First-principles data

GeSi$_{9}$ (No. 44)
functional: r²SCAN
B$_{0}$: 95 GPa

strontium pernitride (No. 139)
functional: r2SCAN+rVV10
DOS within ~0.2 eV of E$_{F}$: 0.493 states/eV per atom
average electron speed at the Fermi level: 5.298 10⁵ m/s

HfTiMnRh (No. 99)
functional: MACE-MPA-0 (machine-learned potential)
formation energy: -0.60 eV per atom

enargite-type copper(I) tetrathiophosphate, -1% biaxial strain in the (010) plane
functional: r²SCAN
remark: without LO-TO splitting
highest optical phonon frequency at Γ: 504 cm-1
measured: unstrained Cu3PS4 (Pmn21): highest zone-centre phonon = 539 cm⁻¹ (298 K, A' mode, IR and Raman)

Mg$_{4}$HgTe$_{5}$ (No. 160)
functional: MACE-MPA-0 (machine-learned potential)
lowest zone-center optical phonon frequency (negative if imaginary): 19.92 cm-1

Sr$_{5}$CaAg$_{4}$Hg$_{2}$ (No. 12), on the lattice of Sr5CaAg4Zn2
functional: HSE
DOS within ~0.4 eV of E$_{F}$: 0.669 states/eV per atom

Na2SrPbBr6 (R3)
functional: PET-OMat-S (machine-learned potential)
formation energy: -1.68 eV per atom

CdZn$_{3}$S$_{3}$Te (No. 156), at 1 GPa
functional: DD-RSH-CAM
calculated minimum direct band gap: 1.579 eV

Ba2CoSn (R3m)
functional: HSE
lowest zone-center optical phonon frequency (negative if imaginary): 57.65 cm-1

Ba$_{2}$AgCu (No. 160), -1% biaxial strain in the (11-20) plane
functional: r2SCAN+rVV10+SOC
V/N: 37.3 Å^3/atom

Ag$_{3}$CuCl$_{4}$ (No. 121), +3.6% biaxial strain in the (100) plane
functional: HSE
lowest zone-center optical phonon frequency (negative if imaginary): 26.59 cm-1

CaZrH6 (Fm-3m)
functional: GLLB-SC
hole conductivity effective mass (directional harmonic mean): 1.226 mₑ